Computed values

- TiMo₂Si₂C₅ in R3m, point defect v(Ti)×, pure-element reservoirs, 40-atom supercell: DFT-HSE06 (remark: doubtful: it includes the strain energy of another functional's geometry) ΔEf 5.50 eV
- Y₂ScGaN in P4/mmm, point defect v(Ga)×, pure-element reservoirs, 30-atom supercell: DFT-HSE06 (remark: doubtful: it includes the strain energy of another functional's geometry) ΔEf 3.63 eV
- barium hexaboride in Pm3̄m, point defect Baᵢ×, Ba-rich environment, 56 atoms per supercell: DFT-r2SCAN ΔEf 9.95 eV
- Au4InP10 in R3m, neutral P vacancy (site 3 of 4), 30-atom cell, from the pure elements: PET-OMat-S (machine-learned potential) ΔEf 1.23 eV
- vanadium(III) chloride in P3̄1m, point defect Va(V)×, V-rich environment, 24 atoms per supercell: DFT (LDA) (remark: doubtful: it includes the strain energy of another functional's geometry) ΔEf 3.28 eV
- TaSnS₂Se₂ in P3̄m1, point defect v(Se)×, pure-element reservoirs, 24-atom supercell: rev-vdW-DF2 ΔEf 2.69 eV
- TaNb7As3P5 in C2, neutral As vacancy (next to 6 Nb), 32-atom cell, from the pure elements: r2SCAN+SOC ΔEf 3.98 eV
- SbTeCl, point defect v(Sb)× in a sheet, pure-element reservoirs, 36-atom supercell: DFT-PBEsol ΔEf 2.29 eV
- Sc₈SnSb₅ in I4̄, point defect Arᵢ×, pure-element reservoirs, 28-atom supercell: DFT-HSE06 (remark: doubtful: it includes the strain energy of another functional's geometry) ΔEf 5.85 eV
- Ca₄NBiSe in Cmcm, point defect Hᵢ×, pure-element reservoirs, 28-atom supercell: DFT-PBEsol ΔEf 0.54 eV
- Hg₄SiSe₆ in Cc, point defect v(Si)×, pure-element reservoirs, 44-atom supercell: DFT-HSE06 ΔEf 2.95 eV
- BaCaBiBr in R-3m, neutral Br vacancy, 32-atom cell, from the pure elements: DFT-PBEsol ΔEf 3.93 eV